{"compound": "CuInBr4", "space_group": "I-4", "method": "AM05", "calculated band-gap energy [eV]": 1.17}
{"compound": "Ti-Nb-Ru compound Ti₃NbRu", "space_group": "R3m", "method": "DFT (PBEsol)", "atomic volume [Å³ per atom]": 15.6}